Crystal  Space group  Case  Theory  Result
Cd4SnSe5  I4/mmm  on the lattice of Pb4SnSe5  PBEsol  density of states within about 0.2 eV of the Fermi level 0.171 states/eV per atom
B2 RuAl  Pm-3m, #221  -  LDA  density of states within about 0.2 eV of the Fermi level 0.808 states/eV per atom; mean Fermi velocity 5.499 10⁵ m/s
palladium antimonide (PdSb)  F-43m, #216  -  PBEsol  density of states within about 0.2 eV of the Fermi level 0.714 states/eV per atom; energy relative to the P63/mmc structure 471.9 meV/atom
ZrAl3 intermetallic  I4/mmm, #139  lattice parameters set to TiAl3 values  PBEsol  density of states within about 0.2 eV of the Fermi level 0.338 states/eV per atom; mean Fermi velocity 5.793 10⁵ m/s